DFT results

[r²SCAN+rVV10] α-cristobalite SiO2(101) with 4.9 F per nm², etch step (*O)3SiF + H(g) → (*O)2SiF• + *OH (H• breaking the Si-O back bond, from the O side), 1.63 nm² cell: O-H distance at the transition state (a bond that the reaction forms) = 1.22 Å, scissile Si–O bond length in the transition structure = 1.98 angstrom, lower limit on the imaginary-mode frequency νi at the saddle point = 922 cm^-1